Formula	Symmetry	Case	Method	V/N [Å³/atom]
Sr$_2$HfTiO$_6$	P4/mmm, No. 123	-1% equibiaxial strain in (001)	PET-OMAD-S (machine-learned potential)	12.6